Calculated properties

formula  space group  system  method  calculated smallest direct gap [eV]
MgZnSe₂  #26  (010) face, 7.1 Å film  WC  2.340